DFT results

| Crystal | Case | Theory | Remark | Result |
|---|---|---|---|---|
| dried a-SiO₂ with strained, exposed Si atoms and 1.4 free OH groups per nm² | C atom (in C9H24N3Zr; bonded to 2 H, N and C; C-N 1.45 Å, C-C 1.53 Å; one of 2 alike) of reacted Zr(NEtMe)4 (split into C9H24N3Zr (on O and Si) and C3H8N (on Si)), coverage 0.69 per nm² | PBEsol ΔSCF on r²SCAN+rVV10 geometries | not checked against measurements; one small patch, and a learned potential made the glass; the surface is metastable, as it has a lower form; other products may be lower | core-level C 1s binding-energy shift (relative to C bonded to 2 H, N and C in gaseous Zr(NEtMe)4) 0.37 eV |
| hydroxylated (1̄11) surface of monoclinic HfO₂ with 2.3 terminal and 2.3 bridging OH groups per nm² | C atom (bonded to H and 2 C) of intact adsorbed acetylacetone (enol), coverage 0.76 per nm² | r²SCAN ΔSCF on r²SCAN+rVV10 geometries | not checked against measurements; at best metastable, as a reacted form is lower; a bond of the surface opens | core-level C 1s binding-energy shift (relative to C bonded to H and 2 C in gaseous Hacac) -1.33 eV; initial-state part of the C 1s shift (relative to C bonded to H and 2 C in gaseous Hacac) 0.11 eV; final-state (screening) part of the C 1s shift (relative to C bonded to H and 2 C in gaseous Hacac) -1.44 eV |
| Ru(0001), with a quarter layer of O in hcp hollows (2×2) | C atom (bonded to 3 H and N; one of 2 alike) of intact adsorbed 1,3-dimethylimidazol-2-ylidene, coverage 0.99 per nm² | r²SCAN ΔSCF on r²SCAN+rVV10 geometries | not checked against measurements; a bond of the surface opens | core-level C 1s binding-energy shift (relative to C bonded to 3 H and N in gaseous IMe, after adding the adsorbate-free surface's work function) -0.32 eV; initial-state part of the C 1s shift (relative to C bonded to 3 H and N in gaseous IMe, after adding the adsorbate-free surface's work function) 1.98 eV; final-state (screening) part of the C 1s shift (relative to C bonded to 3 H and N in gaseous IMe, after adding the adsorbate-free surface's work function) -2.30 eV |
| bare Mo(110) | C atom (in C4H10Ga; bonded to 3 H and C; C-C 1.52 Å) of reacted GaEt3 (split into C4H10Ga (on Mo) and C2H5 (on Mo)), coverage 0.89 per nm² | PBEsol ΔSCF on r²SCAN+rVV10 geometries | not checked against measurements; other products may be lower | core-level C 1s binding-energy shift (relative to C bonded to 3 H and C in gaseous GaEt3, after adding the adsorbate-free surface's work function) -0.98 eV |
| bare Si(100), with buckled dimers (p(2×2)) | C atom (bonded to 2 C and O) of intact adsorbed acetylacetone (enol), coverage 0.85 per nm² | r²SCAN ΔSCF on r²SCAN+rVV10 geometries | not checked against measurements; at best metastable, as a reacted form is lower; less sure, as electrons probably drifted into a level that the hole pulls down | core-level C 1s binding-energy shift (relative to C bonded to O and 2 C in gaseous Hacac, 1.25, 1.43 and 1.50 Å from its heavy neighbours) -1.84 eV; final-state (screening) part of the C 1s shift (relative to C bonded to O and 2 C in gaseous Hacac, 1.25, 1.43 and 1.50 Å from its heavy neighbours) -2.05 eV |